Computed values

With B3LYP-D4/C-PCM with no outer waters, we obtain for [Sn(HO2)2(OH)4]²⁻ in aqueous solution (octahedral, singlet, ligand bound by 2 O, protonated at O ×2; ligand, in any protonation state: peroxide) a shortest bond length from Sn to the ligand's O of 2.138 Å, a longest bond length from Sn to the ligand's O of 2.180 Å, a shortest bond length from Sn to hydroxide of 2.056 Å and a longest bond length from Sn to hydroxide of 2.103 Å.